First-principles data

ωB97X-D3(BJ) gives the formation of CoH2(SiHCl2)(PF3)3 from CoH(PF3)3 and SiH2Cl2 by gas-phase oxidative addition a q(Co) (Hirshfeld, reactant 1) of -0.18 e, a reacting Si-H bond distance in reactant 2 of 1.47 Å, a Mayer's bond order for the reacting silicon-hydrogen bond in the second-listed reactant of 0.94 and a silicon partial charge in reactant 2 (Hirshfeld scheme) of 0.35 e.
ωB97X-D3(BJ) predicts that the gas-phase oxidative addition CoCp(CO) + HBr → CoHCpBr(CO) has a q(Co) (Hirshfeld, reactant 1) of 0.15 e, a reacting Br-H bond distance in reactant 2 of 1.42 Å, a Mayer's bond order for the reacting bromine-hydrogen bond in the second-listed reactant of 0.99 and a bromine partial charge in reactant 2 (Hirshfeld scheme) of -0.10 e.